formula & space group & case & functional & remark & result \\
\hline
amorphous In-Ga-Zn oxide (In:Ga:Zn = 3:1:1) & - & In atom (bonded to 6 O; 3.35 Å from the defect) at interstitial H (charge -1; as H on metal; nearest metals Zn at 1.9 Å, In at 1.9 Å, In at 2.1 Å, In at 3.1 Å and In at 3.2 Å) & r2SCAN & not checked against measurements; a learned potential made the glass; usually not the lowest form at this charge; includes a lasting rearrangement of the glass; without the cell's charged background, about 0.2 eV higher per unit of positive charge; with the core hole its sign may differ & initial-state In 1s core-level binding energy shift relative to the In average in the defect-free film -0.17 eV; In 1s binding energy shift without final-state effects, relative to the same atom in the absence of the defect -0.01 eV \\
amorphous Ga-Zn oxide (Ga:Zn = 1:5) & - & O atom (bonded to 4 Zn; 3.69 Å from the defect) at an O vacancy holding two H (charge +2; as one H on metal and a hydroxyl; the missing O was bonded to 1 Ga and 3 Zn; nearest metals Ga at 1.8 Å, Zn at 1.9 Å, Zn at 2.5 Å, Ga at 3.2 Å and Zn at 3.2 Å) & HSE06 on r2SCAN geometries & such values missed their lab check; a learned potential made the glass & C_Q(¹⁷O) 2.53 MHz \\
amorphous In-Ga-O with In:Ga = 1:5 & - & O atom (bonded to 1 In and 2 Ga; 3.62 Å from the defect) at an O vacancy holding two H (charge 0; as two H on metals; the missing O was bonded to 3 Ga; nearest metals Ga at 1.9 Å, Ga at 1.9 Å, Ga at 2.1 Å, Ga at 3.1 Å and Ga at 3.6 Å) & r2SCAN & such values missed their lab check; a learned potential made the glass & C_Q(¹⁷O) 6.26 MHz; η$_Q$ 0.38 \\
AlN(10$\bar{1}$0) fully covered with Al–OH and N–H groups (one adsorbate per top-layer Al or N) & - & band of the bend of NH bonded to three Al (mixed with the bend of OH bonded to Al and Mo; the 2nd highest in wavenumber of 3 such; 2 modes per cell) at the reacting site after the step O-H* + MoO2Cl2 → O-MoO2Cl* + HCl, cell covering 0.9 square nanometres & PBEsol & not checked against measurements; the product may have lower forms & IR intensity per cell with the field normal to the surface 180 km/mol \\
polar Pca2₁ phase of Hf$_{0.5}$Zr$_{0.5}$O$_2$ with 6.25 cat.% Y and H on 3.12% of anion sites & - & unstressed, one Hf$_{15}$Zr$_{15}$Y$_2$O$_{62}$H$_2$ SQS, +P to −P along the lowest unconstrained path located, 32 f.u. switched & PBEsol & not checked against measurements & transition-state energy for polarization switching, relative to the initial polar state 45.5 meV per formula unit \\
reaction Ni(CH2CHCH2)Cp(g) + 5/2 SiH2Cl2(g) → NiSi2(s) + CpH(g) + 1/2 SiCl2(g) + 3/2 C2H2(g) + H2(g) + 4 HCl(g) & - & - & optB88-vdW//rev-vdW-DF2 & this method missed its lab check, putting depositions too far uphill & E$_{elec}$(products) − E$_{elec}$(reactants) 5.69 eV; reaction Gibbs energy at 200 °C with all gaseous species at partial pressures of 1 bar 2.48 eV; reaction Gibbs energy at 300 °C with all gaseous species at partial pressures of 1 bar 1.89 eV; reaction Gibbs energy at 400 °C with all gaseous species at partial pressures of 1 bar 1.29 eV \\
V at the coincidence interface of Cu(111) with bcc Ta(110) & - & substitution at the Cu site under greatest compression, one solute per 0.78 nm², 14:10 surface-cell ratio, relative rotation 10.2°, Ta under 3.1% and -2.7% strain & r2SCAN & not checked against measurements; an idealized interface, with no sites tried inside the Ta & segregation energy ΔE$_{seg}$ from a bulk Cu substitutional site (negative if bound) 0.01 eV \\
F-Si(110) surface with each top Si atom singly terminated & - & etch step (*Si)(*SiF)SiF2 + F2(g) → (*Si)SiF3 + *SiF2 (F2 breaking the Si-Si chain bond; once the site has reacted with 1 F2), computational cell spanning 1.25 nm² in the surface plane & HSE06-D3(BJ)//r2SCAN+rVV10 with a ωB97M-V cluster correction & r2SCAN+rVV10 missed its lab check on barriers; a ligand bridges two atoms, which the equation doesn't show; a lower path may exist; for an etchant aimed at that atom, though a free one may go elsewhere; the molecule's second half may instead land elsewhere or escape & activation energy of the reverse reaction 7.45 eV \\
zirconium(IV) oxide(1 0 1) slab & P4$_2$/nmc, no. 137 & tetragonal structure, 17.8 Å slab, relaxed in the 1×1 cell, cut between atomic planes 1.17 Å apart, with O outermost on both sides, for the Zr atom 0.95 Å below the outermost atom & r2SCAN & - & outward displacement from the ideal bulk position -0.12 angstrom; lateral atomic relaxation from the bulk-truncated position 0.01 angstrom; net Bader charge 2.68 e; nearest Zr–O separation 2.04 angstrom \\
reaction Co(acac)3* → Co(CH3C(O)CHC(CH2)O)(acac)2* + H* on Si-terminated CoSi2(111) precovered with 16.1 Si per nm² & - & 1.49 nm² cell, acac: acetylacetonate & r2SCAN+rVV10//rev-vdW-DF2 & the same calculation in rev-vdW-DF2 missed its lab check on clean surfaces' barriers & reaction barrier measured from the adsorbed reactant 2.28 eV; E$_{TS}$ relative to the gas-phase reactant 0.00 eV \\
adsorbate-free β-Si$_3$N$_4$(0001) & - & N atom (bonded to H, C and Si, and to Si of the surface; donating an H bond to N; N-C 1.56 Å, N-Si 1.93 Å, N-surface Si 1.86 Å) of intact adsorbed SiH2(NHtBu)2, at a coverage of 0.67/nm² & PBEsol ΔSCF on r2SCAN+rVV10 geometries & not checked against measurements; the surface is metastable, as it has a lower form; partly dissociated, with a bond stretched by over 18%; at best metastable, as a reacted form is lower & core-level N 1s binding-energy shift (relative to N bonded to H, C and Si in gaseous SiH2(NHtBu)2) 1.13 eV \\
α-cristobalite SiO$_2$(101) with OSiMe3 and OH coverages of 2.4 and 2.4 nm⁻² & - & C atom (in a molecule with no bond to the surface; bonded to H and 2 C; one of 5 alike) of intact adsorbed benzaldehyde, at a coverage of 0.61/nm² & r2SCAN on r2SCAN+rVV10 geometries & one of several forms of this termination; at best metastable, as a reacted form is lower & C Bader charge (ground state) -0.05 e; final-state Bader charge of C, including the core-hole charge -1.24 e; increase in the adsorbate's Bader electron population with the core hole (an overestimate of the charge transfer) 0.07; highest minus lowest initial-state C 1s core-level shift (CLS) among like atoms 0.19 eV \\
zinc-blende gallium monoarsenide & F$\bar{4}$3m, no. 216 & Be at the Ga position adjacent to antisite As on the Ga sublattice (BeGa–AsGa), charge 0, spin 1/2, about Cs symmetry, nucleus: As with 3 Ga at 2.46 to 2.47 Å and 1 As at 2.58 Å, with the most spin & HSE06 & - & arsenic-75 quadrupolar coupling constant C$_Q$ 115 MHz; quadrupolar asymmetry parameter η$_Q$ 0.03; Voronoi atomic spin population ρ 0.206 electrons; s-orbital spin population in the atom's PAW sphere 0.013 electrons; p-projected spin magnetization within the atom's PAW sphere 0.102 electrons \\
Mg-doped m-Hf$_{0.75}$Zr$_{0.25}$O$_2$ (P21/c), 6.25 cat% Mg, with 3.12% compensating O vacancies & - & unstressed, disorder represented by a single Hf$_{23}$Zr$_7$Mg$_2$O$_{62}$ quasirandom cell & PBEsol & not checked against measurements & smallest of the three pseudocubic lattice parameters 5.113 angstrom; pseudocubic lattice parameter b$_{pc}$, with a$_{pc}$ ≤ b$_{pc}$ ≤ c$_{pc}$ 5.154 angstrom; max(a$_{pc}$, b$_{pc}$, c$_{pc}$) 5.279 angstrom \\
SiH$_2$I adsorbed on Si-terminated MnP-structured RhSi(011) (b < a < c) precovered with 8.8 Cl nm⁻² & - & 1.58 nm² of surface per periodic cell & rev-vdW-DF2 & - & shortest Si–Rh bond length between adsorbate and surface 2.32 angstrom; shortest H–Rh bond length between adsorbate and surface 1.71 angstrom; shortest I–Rh bond length between adsorbate and surface 2.69 angstrom; longest Si-H bond length in the adsorbate 1.74 angstrom; intra-adsorbate Si–I bond length 2.76 angstrom \\
clean α-Al$_2$O$_3$(0001) slab & - & C atom (bonded to 3 H and B, and to Al of the surface) of intact adsorbed BMe3, at a coverage of 0.73/nm² & HSE06 ΔSCF on r2SCAN+rVV10 geometries & its lab check passed, but had no case like this & BE(C 1s) relative to E$_{vac}$ of the surface prior to adsorption (single-line experimental calibration) 289.73 eV \\